Formula  Space group  Theory  Result
lithium silver zinc fluoride Li₂Ag₂ZnF₆  C2/m  r2SCAN  average QTAIM atomic volume of Li 2.9 Å3; average QTAIM atomic volume of Ag 18.4 Å3; average QTAIM atomic volume of Zn 8.3 Å3; average QTAIM atomic volume of F 13.2 Å3
barium protactinium zinc phosphide BaPaZnP₃  P2₁/m  r2SCAN+rVV10  average QTAIM atomic volume of Ba 27.7 Å3; average QTAIM atomic volume of Pa 20.2 Å3; average QTAIM atomic volume of Zn 13.6 Å3; average QTAIM atomic volume of P 30.9 Å3
Na₂PbCl₆ (sodium hexachloroplumbate(IV))  R-3  r2SCAN+rVV10  average QTAIM atomic volume of Na 9.3 Å3; average QTAIM atomic volume of Pb 16.4 Å3; average QTAIM atomic volume of Cl 32.8 Å3
Ta₂NbGa intermetallic  P4/mmm  r2SCAN  average QTAIM atomic volume of Ta 17.6 Å3; average QTAIM atomic volume of Nb 16.6 Å3; average QTAIM atomic volume of Ga 16.9 Å3
radium platinum oxide Ra₂Pt₃O₈  C2/m  r2SCAN  average QTAIM atomic volume of Ra 30.0 Å3; average QTAIM atomic volume of Pt 13.6 Å3; average QTAIM atomic volume of O 13.4 Å3
BaY₂AgAu₂In₃  Amm2  r2SCAN  average QTAIM atomic volume of Ba 24.8 Å3; average QTAIM atomic volume of Y 17.1 Å3; average QTAIM atomic volume of Ag 23.5 Å3; average QTAIM atomic volume of Au 31.1 Å3; average QTAIM atomic volume of In 26.5 Å3
Ca2Co7  R-3m  r2SCAN  average QTAIM atomic volume of Ca 12.5 Å3; average QTAIM atomic volume of Co 15.2 Å3
Na₂SnGeCl₆  R3  r2SCAN+rVV10  average QTAIM atomic volume of Na 9.2 Å3; average QTAIM atomic volume of Sn 26.4 Å3; average QTAIM atomic volume of Ge 20.6 Å3; average QTAIM atomic volume of Cl 34.5 Å3